Q: What does LDA give for tetragonal Nb-Ir-Cu compound NbIr2Cu in No. 123 (remark: without LO-TO splitting)?
A: The maximum zone-center phonon frequency (no LO-TO splitting) is 221 1/cm.

Q: What does GGA-PBEsol give for tetragonal ordered Si1.5Ge0.5C in No. 119 ((100) biaxial strain, ε = +1.5%)?
A: The D(E) averaged from about 0.2 eV below to about 0.2 eV above EF is 0.192 states/eV per atom, the free-carrier plasma energy averaged over all directions is 4.731 eV, the ⟨ρλ⟩ (orientational average) is 18.76 10⁻¹⁶ Ω m², the E(ε) − E(0) is 5.601 meV per atom and the half-trace of the in-plane stress tensor (compression negative) is 3.576 GPa.